At the RPBE level, F diffusion along the Σ5 (001) twist grain boundary in bcc Mo (remark: the same calculation in r2SCAN missed its lab check) shows a F_i migration barrier, [310] direction of 0.61 eV and a F_i migration barrier, [-130] direction of 0.61 eV.